DFT results

When W3Ni2N (P4132) is calculated with r²SCAN, from the Fermi surface, the average plasma frequency is 1.58 eV.
When Hf3C2N (Immm) is calculated with r²SCAN, from the Fermi surface, the average plasma frequency is 5.78 eV.
When hP16-tungsten triboride is calculated with r²SCAN, from the Fermi surface, the average plasma frequency is 2.89 eV.
We ran r²SCAN, from the Fermi surface on ZrPt intermetallic (Pm-3m) and found that its average plasma frequency is 6.93 eV.